{"formula": "CsSeS", "sg": "P-1, No. 2", "xc": "r2SCAN+rVV10", "volume [Å³ per atom]": 35}